Calculated properties

TiCoAg2Al2 in #38 was studied in DFT-PBE, where its E_form equals -0.11 eV per atom. Within Stillinger-Weber (force field), Cd3Hg3SeTe5 in #8 (+2% axial strain along [100] at fixed cross-section) is found to have an E(ε) − E(0) of 2.791 meV per atom and a longitudinal stress in uniaxial tension (+) or compression (−) of 1.344 GPa. CuGe3Se3Te in #123 was studied in DFT-PBEsol, where its E_form equals -0.12 eV per atom. titanium(III) fluoride in #221 was studied in DFT-PBEsol, where its DOS near E_F (about ±0.4 eV) equals 0.517 states/eV per atom, its DOS spin polarization near E_F equals 90.49 % and its largest local magnetic moment (spin contribution) equals 0.703 Bohr magnetons. TiNbO4 in #119 (+1.6% isotropic strain within the (001) plane) was studied in DFT-r2SCAN, where its DOS near E_F (about ±0.2 eV) equals 0.418 states/eV per atom, its DOS spin polarization near E_F equals 74.70 % and its largest local magnetic moment (spin contribution) equals 0.447 Bohr magnetons. manganese silicide in #194 was studied in DFT-PBE, where its magnetization M equals 1.22 μB/atom. In experiments on MnSi (P213), the saturation moment per atom is 0.2 μB (below Curie temperature). PbCaZrHfO6 in #216 was studied in DFT-PBEsol, where its electron effective mass m* equals 0.37 m_0. lead niobate in #146 was studied in DFT-PBEsol, where its harmonic mean of the directional hole effective masses equals 2.159 m_0. Within DFT-PBE, hcp Tc in P63/mmc (at 10 GPa) is found to have a DOS near E_F (about ±0.2 eV) of 1.008 states/eV per atom and a mean Fermi velocity ⟨v_F⟩ of 5.361 10⁵ m/s. FeCoNi2 in Pmm2 was studied in WC (remark: doubtful: it includes the strain energy of another functional's geometry), where its E_form equals -0.07 eV per atom. Sc2CuS3Se in P-6m2 (+0.75% uniaxial strain along [11-20]) was studied in PBE+D3(BJ), where its V/N equals 20.9 Å3/atom. Ag3In5Sn3Sb in #38 was studied in DFT (LDA), where its V/N equals 25.1 Å3/atom.